Computed values

Q: What does r2SCAN shifted to the HSE06 gap give for Sr3H5Br in Cmcm, No. 63?
A: The refractive index in the long-wavelength limit is 1.91, the optical permittivity ε_opt is 3.65, the real refractive index (589 nm) is 1.97, the long-wavelength birefringence is 0.012, the optical anisotropy Δn (589 nm) is 0.018 and the reciprocal dispersive power is 20.

Task: estimate the r2SCAN+rVV10 shifted to the HSE06 gap result for α-K2Hg3Sn2S8.
Answer: refractive index in the long-wavelength limit 2.31, optical permittivity ε_opt 5.32, real refractive index (589 nm) 2.45, long-wavelength birefringence 0.252, optical anisotropy Δn (589 nm) 0.289 and direct absorption edge (α = 1 μm⁻¹) 3.05 eV

Task: estimate the r2SCAN shifted to the HSE06 gap result for AgCu6VMo5O24 in P1.
Answer: refractive index in the long-wavelength limit 2.13, optical permittivity ε_opt 4.53, real refractive index (589 nm) 2.28, long-wavelength birefringence 0.087, optical anisotropy Δn (589 nm) 0.164 and direct absorption edge (α = 1 μm⁻¹) 2.44 eV

Task: estimate the r2SCAN+rVV10 shifted to the HSE06 gap result for RbK2Bi in Fm-3m, No. 225.
Answer: refractive index in the long-wavelength limit 2.75, optical permittivity ε_opt 7.58, real refractive index (589 nm) 3.47, direct absorption edge (α = 1 μm⁻¹) 0.87 eV, calculated offset of the absorption onset above the band gap 0.04 eV and direct absorption edge (α = 10 μm⁻¹) 2.08 eV

Task: estimate the r2SCAN+rVV10 shifted to the HSE06 gap result for PtCOCl2 in P42/m, No. 84.
Answer: refractive index in the long-wavelength limit 2.03, optical permittivity ε_opt 4.10, real refractive index (589 nm) 2.11, long-wavelength birefringence 0.387, optical anisotropy Δn (589 nm) 0.419 and reciprocal dispersive power 16

Task: estimate the r2SCAN+rVV10 shifted to the HSE06 gap result for IOF3 in P212121, No. 19.
Answer: refractive index in the long-wavelength limit 1.79, optical permittivity ε_opt 3.22, real refractive index (589 nm) 1.83, long-wavelength birefringence 0.086, optical anisotropy Δn (589 nm) 0.095 and reciprocal dispersive power 28

Task: estimate the r2SCAN+rVV10 shifted to the HSE06 gap result for CsCuNpTe3 in Cmcm.
Answer: refractive index in the long-wavelength limit 2.79, optical permittivity ε_opt 7.78, real refractive index (589 nm) 2.89, long-wavelength birefringence 0.475, optical anisotropy Δn (589 nm) 0.503 and direct absorption edge (α = 1 μm⁻¹) 1.61 eV

Q: What does r2SCAN shifted to the HSE06 gap give for K4ZnU3N8 in R-3m, No. 166?
A: The refractive index in the long-wavelength limit is 2.47, the optical permittivity ε_opt is 6.12, the real refractive index (589 nm) is 2.66, the long-wavelength birefringence is 0.487, the optical anisotropy Δn (589 nm) is 0.628 and the direct absorption edge (α = 1 μm⁻¹) is 2.64 eV.

Task: estimate the r2SCAN+rVV10 shifted to the HSE06 gap result for FrFe2Se3 in Cmcm, No. 63.
Answer: refractive index in the long-wavelength limit 2.51, optical permittivity ε_opt 6.32, real refractive index (589 nm) 2.99, long-wavelength birefringence 0.371, optical anisotropy Δn (589 nm) 0.627 and direct absorption edge (α = 1 μm⁻¹) 2.30 eV

Task: estimate the r2SCAN+rVV10 shifted to the HSE06 gap result for NiPSe3 in R-3, No. 148.
Answer: refractive index in the long-wavelength limit 2.96, optical permittivity ε_opt 8.74, real refractive index (589 nm) 3.41, long-wavelength birefringence 0.664, optical anisotropy Δn (589 nm) 1.021 and direct absorption edge (α = 1 μm⁻¹) 2.50 eV

Q: What does r2SCAN shifted to the HSE06 gap give for RbC4N5 in P21/c, No. 14?
A: The refractive index in the long-wavelength limit is 1.69, the optical permittivity ε_opt is 2.86, the real refractive index (589 nm) is 1.73, the long-wavelength birefringence is 0.401, the optical anisotropy Δn (589 nm) is 0.443 and the reciprocal dispersive power is 24.

Task: estimate the r2SCAN shifted to the HSE06 gap result for RbKPuO4 in Cmcm.
Answer: refractive index in the long-wavelength limit 1.92, optical permittivity ε_opt 3.70, real refractive index (589 nm) 1.99, long-wavelength birefringence 0.012, optical anisotropy Δn (589 nm) 0.029 and direct absorption edge (α = 1 μm⁻¹) 2.83 eV

Q: What does r2SCAN+rVV10 shifted to the HSE06 gap give for K3Pm3NpS8 in R-3m, No. 166?
A: The refractive index in the long-wavelength limit is 2.05, the optical permittivity ε_opt is 4.21, the real refractive index (589 nm) is 2.12, the long-wavelength birefringence is 0.140, the optical anisotropy Δn (589 nm) is 0.164 and the reciprocal dispersive power is 22.

Q: What does r2SCAN shifted to the HSE06 gap give for ordered Rb0.5Li0.5BCl4 in R-3, No. 148?
A: The refractive index in the long-wavelength limit is 1.68, the optical permittivity ε_opt is 2.83, the real refractive index (589 nm) is 1.70, the long-wavelength birefringence is 0.006, the optical anisotropy Δn (589 nm) is 0.006 and the reciprocal dispersive power is 55.

Task: estimate the r2SCAN shifted to the HSE06 gap result for CoAuS2 in R-3m, No. 166.
Answer: refractive index in the long-wavelength limit 3.23, optical permittivity ε_opt 10.5, real refractive index (589 nm) 3.67, long-wavelength birefringence 0.117, optical anisotropy Δn (589 nm) 0.126 and direct absorption edge (α = 1 μm⁻¹) 2.70 eV

Q: What does r2SCAN+rVV10 shifted to the HSE06 gap give for Na3Ba2USe6 in C2/m, No. 12?
A: The refractive index in the long-wavelength limit is 2.32, the optical permittivity ε_opt is 5.37, the real refractive index (589 nm) is 2.61, the long-wavelength birefringence is 0.061, the optical anisotropy Δn (589 nm) is 0.055 and the direct absorption edge (α = 1 μm⁻¹) is 2.20 eV.

Task: estimate the r2SCAN shifted to the HSE06 gap result for α-HfF4.
Answer: refractive index in the long-wavelength limit 1.59, optical permittivity ε_opt 2.52, real refractive index (589 nm) 1.60, long-wavelength birefringence 0.004, optical anisotropy Δn (589 nm) 0.005 and reciprocal dispersive power 93
Experimentally, HfF4 (C2/c) has a size of the birefringence of 0.04 (at 589 nm).

Task: estimate the r2SCAN+rVV10 shifted to the HSE06 gap result for Ba4ZrSe6 in R-3c.
Answer: refractive index in the long-wavelength limit 2.50, optical permittivity ε_opt 6.25, real refractive index (589 nm) 2.83, long-wavelength birefringence 0.012, optical anisotropy Δn (589 nm) 0.024 and direct absorption edge (α = 1 μm⁻¹) 2.37 eV

Q: What does r2SCAN shifted to the HSE06 gap give for Cs3BaCa2H9 in P-3m1, No. 164?
A: The refractive index in the long-wavelength limit is 1.74, the optical permittivity ε_opt is 3.04, the real refractive index (589 nm) is 1.80, the long-wavelength birefringence is 0.001, the optical anisotropy Δn (589 nm) is 0.001 and the reciprocal dispersive power is 19.

Task: estimate the r2SCAN+rVV10 shifted to the HSE06 gap result for Sr4N2AtBr in R-3m.
Answer: refractive index in the long-wavelength limit 2.23, optical permittivity ε_opt 4.97, real refractive index (589 nm) 2.38, long-wavelength birefringence 0.040, optical anisotropy Δn (589 nm) 0.043 and reciprocal dispersive power 8.9

Task: estimate the r2SCAN shifted to the HSE06 gap result for PbMg(CO3)2 in R-3, No. 148.
Answer: refractive index in the long-wavelength limit 1.82, optical permittivity ε_opt 3.31, real refractive index (589 nm) 1.85, long-wavelength birefringence 0.186, optical anisotropy Δn (589 nm) 0.198 and reciprocal dispersive power 38

Task: estimate the r2SCAN+rVV10 shifted to the HSE06 gap result for Na2LiSbCl6 in R3, No. 146.
Answer: refractive index in the long-wavelength limit 1.90, optical permittivity ε_opt 3.62, real refractive index (589 nm) 1.97, long-wavelength birefringence 0.001, optical anisotropy Δn (589 nm) 0.003 and reciprocal dispersive power 17

Q: What does r2SCAN+rVV10 shifted to the HSE06 gap give for Y4N2Te3 in P21/c, No. 14?
A: The refractive index in the long-wavelength limit is 2.70, the optical permittivity ε_opt is 7.30, the real refractive index (589 nm) is 2.97, the long-wavelength birefringence is 0.130, the optical anisotropy Δn (589 nm) is 0.207 and the direct absorption edge (α = 1 μm⁻¹) is 2.65 eV.

Task: estimate the r2SCAN+rVV10 shifted to the HSE06 gap result for Pd2SeBr2 in I41/amd.
Answer: refractive index in the long-wavelength limit 2.46, optical permittivity ε_opt 6.05, real refractive index (589 nm) 3.42, long-wavelength birefringence 0.473, optical anisotropy Δn (589 nm) 1.747 and direct absorption edge (α = 1 μm⁻¹) 2.07 eV

Task: estimate the r2SCAN+U shifted to the HSE06 gap result for FeTaO4 in Pbcn, No. 60.
Answer: refractive index in the long-wavelength limit 2.24, optical permittivity ε_opt 5.02, real refractive index (589 nm) 2.33, long-wavelength birefringence 0.082, optical anisotropy Δn (589 nm) 0.085 and reciprocal dispersive power 19

Task: estimate the r2SCAN+rVV10 shifted to the HSE06 gap result for IF7 in Aea2, No. 41.
Answer: refractive index in the long-wavelength limit 1.49, optical permittivity ε_opt 2.23, real refractive index (589 nm) 1.51, long-wavelength birefringence 0.009, optical anisotropy Δn (589 nm) 0.010 and reciprocal dispersive power 53

Q: What does r2SCAN+rVV10 shifted to the HSE06 gap give for Ra2NBr in R-3m, No. 166?
A: The refractive index in the long-wavelength limit is 2.24, the optical permittivity ε_opt is 5.04, the real refractive index (589 nm) is 2.43, the long-wavelength birefringence is 0.022, the optical anisotropy Δn (589 nm) is 0.027 and the direct absorption edge (α = 1 μm⁻¹) is 2.51 eV.

Q: What does r2SCAN shifted to the HSE06 gap give for K3MnRh3S8 in R-3m, No. 166?
A: The refractive index in the long-wavelength limit is 2.95, the optical permittivity ε_opt is 8.71, the real refractive index (589 nm) is 3.38, the long-wavelength birefringence is 0.677, the optical anisotropy Δn (589 nm) is 1.325 and the direct absorption edge (α = 1 μm⁻¹) is 1.45 eV.

Task: estimate the r2SCAN+rVV10 shifted to the HSE06 gap result for Rb2CeYSe4 in P2/m, No. 10.
Answer: refractive index in the long-wavelength limit 2.08, optical permittivity ε_opt 4.33, real refractive index (589 nm) 2.15, long-wavelength birefringence 0.089, optical anisotropy Δn (589 nm) 0.106 and reciprocal dispersive power 21

Q: What does r2SCAN shifted to the HSE06 gap give for Cs3HgCd2F9 in P-3m1?
A: The refractive index in the long-wavelength limit is 1.60, the optical permittivity ε_opt is 2.56, the real refractive index (589 nm) is 1.62, the long-wavelength birefringence is 0.000, the optical anisotropy Δn (589 nm) is 0.000 and the reciprocal dispersive power is 54.

Q: What does r2SCAN+rVV10 shifted to the HSE06 gap give for KCrGeSe3 in P21/m?
A: The refractive index in the long-wavelength limit is 3.01, the optical permittivity ε_opt is 9.06, the real refractive index (589 nm) is 3.60, the long-wavelength birefringence is 0.828, the optical anisotropy Δn (589 nm) is 1.538 and the direct absorption edge (α = 1 μm⁻¹) is 1.35 eV.

Q: What does r2SCAN+U shifted to the HSE06 gap give for CoMn2O4 in P1?
A: The refractive index in the long-wavelength limit is 2.22, the optical permittivity ε_opt is 4.93, the real refractive index (589 nm) is 2.50, the long-wavelength birefringence is 0.374, the optical anisotropy Δn (589 nm) is 0.469 and the direct absorption edge (α = 1 μm⁻¹) is 2.09 eV.